DFT results

Q: What does DFT (r2SCAN) give for interstitially incorporated Co in amorphous GeO₂ (in the +1 charge state, mean over the most stable site of each cell) (remark: this method missed its lab check; a learned potential made the glass)?
A: The nearest-neighbor distance of Co is 2.03 Å.

Q: What does DFT (r2SCAN) give for an extra Co atom in amorphous La2Hf2O7 (charge -1, mean over cells' lowest sites) (remark: this method missed its lab check; a learned potential made the glass)?
A: The nearest-neighbor distance of Co is 1.86 Å.